DFT results

ZnTh₂TiP₂N₈ in C2 by r²SCAN → r2SCAN high-frequency relative permittivity 7.92